Simulation summary

Formula; Space group; Method; Result
Cu3Ge (copper germanide); P63/mmc, No. 194; r2SCAN; K0 145 GPa
LiCu4Cd6Ga5S16; P2, No. 3; HSE06; "calculated minimum direct band gap 1.33 eV; calculated band gap including spin-orbit coupling 1.33 eV"